Simulation summary

At the binary-encounter-Bethe (BEB) theory on Hartree-Fock orbitals with an ωB97M-V threshold level, gaseous Ta(O)Me2 (name: dimethyloxotantalum) (remark: not checked against measurements; Hartree-Fock's electronic state may differ from DFT's) shows a Maxwellian electron-impact ionization rate coefficient at T_e = 2 eV of 4.1e-16 m³/s, a Maxwellian electron-impact ionization rate coefficient at T_e = 3 eV of 2.7e-15 m³/s, a Maxwellian electron-impact ionization rate coefficient at T_e = 5 eV of 1.7e-14 m³/s and a Maxwellian electron-impact ionization rate coefficient at T_e = 10 eV of 8.3e-14 m³/s. According to r²SCAN-D4/SMD//B3LYP-D4, the aqueous cleavage of the Si-O bond of Si(OSiH3)3-OH (a cluster model of SiO2) by acid hydrolysis with H3O⁺ (3 further explicit waters, etchant at 1 mol/L, associative path) (remark: this method missed its lab check; in ωB97M-V/SMD it lies below a neighboring minimum, so is no barrier from that side; probably too high, as the hydronium must stay beside the bond) has a Gibbs free energy change at 25 °C from the separated reactants to transition state 1 (Si-O bond-forming step) of 74.6 kJ/mol.